compound & space group & case & method & shortest distance from N to the nearest N [Å] & shortest distance from N to the nearest Ti [Å] & shortest distance from Ti to the nearest Ti [Å] \\
\hline
Ti & P6₃/mmc & randomly distributed N interstitials, 12.0 per 100 lattice sites & DFT-PBEsol & 2.93 & 2.03 & 2.78 \\